Computed values

Compound; Case; Functional; Isotropic ¹³C hyperfine coupling constant [MHz]; Dipolar part of the ¹³C hyperfine interaction, (A∥ − A_iso)/2 [MHz]; Voronoi atomic spin population ρ [electrons]; Site-projected net spin of s character (PAW sphere) [electrons]; Atomic p spin population ρp (PAW sphere) [electrons]
4H-SiC; silicon on the carbon site neighboring an aluminum atom occupying a silicon lattice site, 4H polytype, charge 0, spin 1/2, on the quasi-cubic site of C and the quasi-cubic site of Si, about C3v symmetry, nucleus: C with 4 Si at 1.87 to 1.90 Å, 3.2 Å from the atom with the most spin, mean of 3 alike; HSE06; 11.9; 3.15; 0.030; 0.002; 0.016